Simulation summary

At the DD-r2SCANH with spin-orbit coupling level, potassium barium copper sulfide (K3BaCu7S6) (C2/m, monoclinic) shows an energy by which the lowest direct gap exceeds the band gap with the DD-r2SCANH functional of 0.00 eV.
At the DD-r2SCANH with spin-orbit coupling level, lead cadmium fluoride (Pb2CdF6) (Immm, orthorhombic) shows an energy by which the lowest direct gap exceeds the band gap with the DD-r2SCANH functional of 0.33 eV.
At the DD-r2SCANH with spin-orbit coupling level, orthorhombic copper cadmium germanium sulfide shows an energy by which the lowest direct gap exceeds the band gap with the DD-r2SCANH functional of 0.00 eV.
At the DD-r2SCANH with spin-orbit coupling level, Ta3SI7 (P63mc, hexagonal) shows an energy by which the lowest direct gap exceeds the band gap with the DD-r2SCANH functional of 0.00 eV.
At the DD-r2SCANH with spin-orbit coupling level, rubidium scandium fluoride (RbScF4) (P4/mbm, tetragonal) shows an energy by which the lowest direct gap exceeds the band gap with the DD-r2SCANH functional of 0.00 eV.
According to DD-r2SCANH with spin-orbit coupling, CsAsF6 (cesium hexafluoroarsenate) (F-43m, cubic) has an energy by which the lowest direct gap exceeds the band gap with the DD-r2SCANH functional of 0.04 eV.
At the DD-r2SCANH with spin-orbit coupling level, Li3AuO2 (Ibam) shows an energy by which the lowest direct gap exceeds the band gap with the DD-r2SCANH functional of 0.23 eV.
At the DD-r2SCANH level, KOCN (potassium cyanate) (R3m, rhombohedral) shows an energy by which the lowest direct gap exceeds the band gap with the DD-r2SCANH functional of 0.25 eV.
At the DD-r2SCANH with spin-orbit coupling level, RbZnP3O9 (R3) shows an energy by which the lowest direct gap exceeds the band gap with the DD-r2SCANH functional of 0.33 eV.
According to DD-r2SCANH, LiCaAlF6 (P312) has an energy by which the lowest direct gap exceeds the band gap with the DD-r2SCANH functional of 0.12 eV.
At the DD-r2SCANH with spin-orbit coupling level, SnP2S6 (R3, rhombohedral) shows an energy by which the lowest direct gap exceeds the band gap with the DD-r2SCANH functional of 0.19 eV.
At the DD-r2SCANH level, Al4(PO4)3(OH)3 (C2/c, monoclinic) shows an energy by which the lowest direct gap exceeds the band gap with the DD-r2SCANH functional of 0.05 eV.
At the DD-r2SCANH with spin-orbit coupling level, CsAs4O6Cl (R3m, rhombohedral) shows an energy by which the lowest direct gap exceeds the band gap with the DD-r2SCANH functional of 0.25 eV.
According to DD-r2SCANH with spin-orbit coupling, copper zinc gallium telluride (CuZn2GaTe4) (I-42m, tetragonal) has an energy by which the lowest direct gap exceeds the band gap with the DD-r2SCANH functional of 0.02 eV.
According to DD-r2SCANH with spin-orbit coupling, LuF3 (R-3) has an energy by which the lowest direct gap exceeds the band gap with the DD-r2SCANH functional of 0.00 eV.
At the DD-r2SCANH level, potassium titanium phosphide (K2TiP2) (P-4m2, tetragonal) shows an energy by which the lowest direct gap exceeds the band gap with the DD-r2SCANH functional of 0.25 eV.
According to DD-r2SCANH with spin-orbit coupling, Zn5Te4S (I-4m2, tetragonal) has an energy by which the lowest direct gap exceeds the band gap with the DD-r2SCANH functional of 0.00 eV.
At the DD-r2SCANH with spin-orbit coupling level, lutetium copper oxide (LuCuO2) (P63/mmc, hexagonal) shows an energy by which the lowest direct gap exceeds the band gap with the DD-r2SCANH functional of 0.18 eV.
According to DD-r2SCANH with spin-orbit coupling, Cs3TlV2O6F2 (P-3m1, trigonal) has an energy by which the lowest direct gap exceeds the band gap with the DD-r2SCANH functional of 0.00 eV.
At the DD-r2SCANH with spin-orbit coupling level, Li2Ge2O5 (lithium digermanate) (Ccc2, orthorhombic) shows an energy by which the lowest direct gap exceeds the band gap with the DD-r2SCANH functional of 0.13 eV.
At the DD-r2SCANH with spin-orbit coupling level, scheelite-type sodium perrhenate shows an energy by which the lowest direct gap exceeds the band gap with the DD-r2SCANH functional of 0.00 eV.
According to DD-r2SCANH, KPO3 (Pnma) has an energy by which the lowest direct gap exceeds the band gap with the DD-r2SCANH functional of 0.00 eV.
At the DD-r2SCANH with spin-orbit coupling level, CaBe2TeO6 (R-3, rhombohedral) shows an energy by which the lowest direct gap exceeds the band gap with the DD-r2SCANH functional of 0.10 eV.
At the DD-r2SCANH with spin-orbit coupling level, TiGe2O6 (Pmn21, orthorhombic) shows an energy by which the lowest direct gap exceeds the band gap with the DD-r2SCANH functional of 0.00 eV.